Simulation summary

Calculations on NaLi3Ca4Tl4Sn4 (space group No. 215) with r2SCAN meta-GGA yield a mixing energy relative to NaCaTlSn and LiCaTlSn in the F-43m structure of 1.205 meV atom⁻¹.